HSE06 hybrid DFT predicts that the Ca-Pb compound CaPb3 (Pm-3m) (structure optimized with r2SCAN) (remark: the lattice has imaginary phonons at 295 K in one or more functionals) has a mean Fermi velocity of 10.6 ×10⁵ m/s.
r2SCAN+rVV10 predicts that the etch step (*O)3Si(OH) + COF2(g) → (*O)3SiF + COF(OH)(g) (COF2 replacing OH) on α-cristobalite SiO2(101) with 4.9 single silanols per nm² (1.63 nm² cell) (remark: this method missed its lab check on barriers) has an activation barrier (from the adsorbed state) of 1.14 eV, a transition-state energy (relative to the separated reactants) of 0.68 eV and a reverse barrier (from the adsorbed products) of 2.16 eV.
DD-r2SCAN predicts that Te on O's site in β-Ga2O3 (C2/m) (on the O site with 3 Ga neighbours at a mean 1.91 Å, net spin 1 μB at charge +1 and 0 μB at charge 0) (remark: one charge is never the lowest (negative U); such values missed their lab check) has a vertical emission energy if radiative (electron capture at charge +1) of 1.67 eV and a vertical photoionization energy (electron release from charge 0) of 3.79 eV.
DFT (PBEsol) predicts that magnesium substituting for cobalt (Mg_Co) in CoSi2 (cobalt silicide) (Fm-3m) (remark: not checked against measurements) has a formation energy relative to that of Mg's most stable site (extreme Co-rich limit, where a native defect costs no energy) of 1.60 eV, a formation energy relative to that of Mg's most stable site (extreme Si-rich limit, where a native defect costs no energy) of 0.64 eV and a formation energy relative to that of Mg's most stable site (chemical potentials midway between their two extremes) of 1.06 eV.
PBEsol on HSE06 geometries gives the germanium-zinc pair (Ge_Si–Zn_Si) in Si (charge 0, spin 1, about Cs symmetry, nucleus: Si with 4 Si at 2.36 to 2.37 Å, 7.73 Å from the atom with the most spin, mean of 2 alike) (remark: the ground state is unsure; the isotropic part lacks core polarization) an isotropic ²⁹Si hyperfine coupling a of -5.02 MHz and an axial ²⁹Si hyperfine coupling b (A∥ = a + 2b) of -1.94 MHz.
r2SCAN meta-GGA gives an O atom (bonded to 1 Ga and 3 Zn; 3.07 Å from the defect) at an O vacancy (charge 0; the missing O was bonded to 1 Ga and 2 Zn; nearest metals Ga at 1.5 Å, Zn at 1.6 Å, Zn at 2.6 Å, Ga at 2.9 Å and Zn at 3.7 Å) in In-Ga-Zn oxide (amorphous, 1:3:6 metal atomic ratio) (remark: not checked against measurements; a learned potential made the glass; includes a lasting rearrangement of the glass; with the core hole its sign may differ) an initial-state O 1s binding-energy shift (relative to its element's mean in the defect-free film) of 0.22 eV and an initial-state O 1s binding-energy shift (relative to the same atom without the defect) of -0.07 eV.
PBE0-D3(BJ)//ωB97X-D3(BJ) predicts that the gas-phase dissociation TaO2(OH) → TaO(OH) + O (remark: not checked against measurements) has a bond dissociation energy at 0 K of 6.55 eV.
HSE06//r2SCAN+rVV10 gives hydroxylated α-Al2O3(0001), with 15.3 bridging OH per nm², after adsorbing 4.4 HF per nm² (1.37 nm² cell) (remark: a rebuilt layer, which a real surface needn't reach) a shift of the vacuum level from the unmodified surface (against the potential deep in the slab) of 1.38 eV.